Calculated properties

YNiCuIn (F-43m, #216) | r²SCAN | E_form: -0.3 eV/atom
Ca2CeNbN4 (P2/m, #10) | r²SCAN | E_form: -1.4 eV/atom
La2ZnIn3 (Cm, #8) | r²SCAN | E_form: -0.6 eV/atom
Fe(C3H6O)2(SCN)2 (P-1, #2) | r²SCAN+rVV10 | E_form: -0.2 eV/atom
FrLaTe4 (P4/nbm) | r²SCAN+rVV10 | E_form: -1.2 eV/atom
Y6GeSi2Se3 (C2/m, #12) | r²SCAN | E_form: -1.6 eV/atom
Nd2ScSi2 (P4/mbm) | r²SCAN | E_form: -0.8 eV/atom
CsNaPtBi2 (Cmcm) | r²SCAN+rVV10 | E_form: -0.4 eV/atom
GaAl8 (I4/mmm, #139) | r²SCAN | E_form: 0.0 eV/atom
C11H12N2O2 (P-1, #2) | r²SCAN+rVV10 | E_form: -0.2 eV/atom
TlMnBrCl2 (P4/mmm) | r²SCAN+U+rVV10 | E_form: -1.3 eV/atom
BaNbAs (P4/nmm, #129) | r²SCAN+rVV10 | E_form: -0.9 eV/atom
Sc3ZrSn2N2 (P3m1, #156) | r²SCAN | E_form: -1.4 eV/atom
Ag4Zn2F9 (C2/c, #15) | r²SCAN | E_form: -1.7 eV/atom
La12Co5Rh (C2/m, #12) | r²SCAN+rVV10 | E_form: 0.0 eV/atom
Ca2PbNpO6 (R3) | r²SCAN+U | E_form: -2.8 eV/atom
Tl2Np2ZrSe6 (C2/m, #12) | r²SCAN+rVV10 | E_form: -1.4 eV/atom
RbYMnWO6 (P21, #4) | r²SCAN+U | E_form: -2.7 eV/atom
ZrCoAl2 (Pnma, #62) | r²SCAN | E_form: -0.5 eV/atom
ZnSbO2Br (P21/m, #11) | r²SCAN+rVV10 | E_form: -1.4 eV/atom
C10H12N2O10Zn2 (P21/c) | r²SCAN+rVV10 | E_form: -0.7 eV/atom
Cs4V2S7 (C2/m) | r²SCAN+rVV10 | E_form: -1.3 eV/atom
TiMnFe (Imma, #74) | r²SCAN | E_form: -0.2 eV/atom
TlSn2VF8 (P-1, #2) | r²SCAN+U | E_form: -2.6 eV/atom
Rh3Se2 (C2/c, #15) | r²SCAN | E_form: -0.2 eV/atom
Ce4IrBr5 (C2/m, #12) | r²SCAN+U | E_form: -1.8 eV/atom
CaLaPdAu (Amm2, #38) | r²SCAN | E_form: -0.8 eV/atom
Sc4Nb2In3N3 (C2/c, #15) | r²SCAN | E_form: -1.2 eV/atom
Li3TlZn4F12 (Im-3, #204) | r²SCAN | E_form: -2.7 eV/atom
Nb6Ni7 (R-3m) | r²SCAN | E_form: -0.2 eV/atom
AlS (C2/m, #12) | r²SCAN+rVV10 | E_form: -1.0 eV/atom
TaPd6Zn (P4/mmm) | r²SCAN | E_form: -0.5 eV/atom